First-principles data

Crystal	Symmetry	Case	Theory	Remark	Energy of substitution [eV]
HfSe3	P21/m	Co substituting for Se (site 1 of 3), 1 in 24	PET-OMat-S (machine-learned potential)	doubtful: it includes the strain energy of another functional's geometry	1.48
Ag1 Cl6 Li2 Tl1	R3	Tl-site In, 1 in 4	r2SCAN+D3(BJ)-ATM	-	-2.04
InAl5As5Sb	Pm	S substituting for As (site 2 of 5), 1 in 20	PBEsol+D3(BJ)	doubtful: it includes the strain energy of another functional's geometry	-0.16
Ga2 Ge1 O5	Pnnm	Ga-site Cd (6-fold site), 1 in 8	LDA	doubtful: it includes the strain energy of another functional's geometry	4.00